DFT results

Within r²SCAN, LiMgCdScTe4 (C2) (remark: doubtful: it includes the strain energy of another functional's geometry) is found to have an energy of mixing from LiCd2ScTe4 and LiMg2ScTe4 in the I-42m structure of 0.481 meV/atom.